Calculated properties

Task: estimate the r2SCAN meta-GGA result for a sheet of CdSn5O6 (+1.6% biaxial strain in its plane) (remark: doubtful).
Answer: E_vac − E_VBM 5.02 eV

Task: estimate the r2SCAN meta-GGA result for barium hexafluoroiridate(IV) (BaIrF6) (space group R-3m) (uniaxial [11-20] strain of -1.5%).
Answer: D(E) averaged from about 0.2 eV below to about 0.2 eV above E_F 0.701 states/eV per atom, spin polarization P close to the Fermi level -99.96 %, max. atomic spin moment m_s 0.721 μB and applied uniaxial stress (σ > 0 for tension) -0.784 GPa

Task: estimate the r2SCAN+D3(BJ) result for C4H10Cl2N10Zn (space group C2/c) (biaxially strained by +3.6% in the (001) plane, cell otherwise fixed).
Answer: elastic strain energy 2.218 meV atom⁻¹ and average in-plane stress (tensile positive) 0.812 GPa

Q: What does rev-vdW-DF2 give for C18H10Cl2 (space group P-1) (at 6 GPa)?
A: The computed energy band gap is 0.67 eV.

Task: estimate the HSE06 hybrid DFT result for Ba2DySbO6 (space group Fm-3m).
Answer: max. atomic spin moment m_s 4.905 μB

Q: What does DFT (PBEsol) give for tantalum phosphide (TaP) (space group I41md) (uniaxial [001] strain of +2%)?
A: The volume per atom is 15.6 Å^3/atom.

Task: estimate the r2SCAN meta-GGA result for Ba2FeF6 (space group I4/mmm) (AFM, alternating (101) planes).
Answer: volume per atom 15.2 Å^3/atom

Q: What does r2SCAN meta-GGA give for Sc5PtAg4 (space group P4/mmm)?
A: The volume per atom is 19.4 Å^3/atom.